rhombohedral ordered MoSe1.75S0.25 (R3m, #160) by HSE06+D3 => calculated minimum direct band gap 1.894 eV
L12 Ni3Fe by PBEsol+DMFT => maximum long-time d-shell magnetic moment in the paramagnetic phase 2.566 μ_B, largest instantaneous d-shell magnetic moment 2.775 μ_B